Calculated properties

r2SCAN+SOC gives a neutral Sc vacancy in Sc2Au2Zn3 [C2/m] (28-atom cell, from the pure elements) (remark: doubtful: it includes the strain energy of another functional's geometry) an energy of formation of 2.9 eV.

r²SCAN predicts that a neutral missing Ba atom (V_Ba) (site 2 of 2) in trigonal NaBa3Ta2O9 [P-3m1] (45-atom cell, chemical potentials of the pure elements) has an energy of formation of 10.0 eV.

r²SCAN gives a neutral Sn vacancy in Ni8Sn2Sb [Immm] (33-atom cell, from the pure elements) an energy of formation of 3.2 eV.

GGA-PBEsol predicts that a neutral missing P atom (V_P) in tetragonal CaMgP [I4/mmm] (30-atom cell, chemical potentials of the pure elements) has an energy of formation of 3.3 eV.

LDA gives a neutral missing Zn atom (V_Zn) in tetragonal Ba2MnZn2As2O2 [I4/mmm] (36-atom cell, chemical potentials of the pure elements) (remark: doubtful: it includes the strain energy of another functional's geometry) an energy of formation of 0.4 eV.

MS0 predicts that a neutral missing Pb atom (V_Pb) (site 2 of 3) in rhombohedral MgPb3S3Se [R3m] (32-atom cell, chemical potentials of the pure elements) (remark: doubtful: it includes the strain energy of another functional's geometry) has an energy of formation of 2.0 eV.

GGA-PBEsol gives a neutral Al-on-Rh antisite in RhCu2Al3 [P-3m1] (36-atom cell, from the pure elements) (remark: doubtful) an energy of formation of 3.0 eV.

MACE-MPA-0 (machine-learned potential) predicts that a neutral Zr-on-Fe antisite in HfZrMnFe [F-43m] (32-atom cell, from the pure elements) has an energy of formation of 2.0 eV.

r²SCAN predicts that a neutral missing Co atom (V_Co) (14-fold site) in tetragonal FeCo3Al2 [P4/mmm] (24-atom cell, chemical potentials of the pure elements) (remark: doubtful) has an energy of formation of 1.7 eV.

SevenNet-l3i5+D3(BJ) (machine-learned potential) gives a neutral missing P atom (V_P) (site 2 of 3) in monoclinic ordered Ga0.5Al0.5P0.5Sb0.5 [Pm] (24-atom cell, chemical potentials of the pure elements) an energy of formation of 3.4 eV.

r²SCAN predicts that a neutral Rh self-interstitial (Rh_i) in hexagonal SrRh4Ga6 [P-6m2] (33-atom cell, chemical potentials of the pure elements) has an energy of formation of 1.5 eV.

rev-vdW-DF2 predicts that neutral antisite Al on the In sublattice (Al_In) (next to 2 As and 2 P) in orthorhombic In3Al3P2As4 [C222] (24-atom cell, chemical potentials of the pure elements) (remark: doubtful: it includes the strain energy of another functional's geometry) has an energy of formation of -0.7 eV.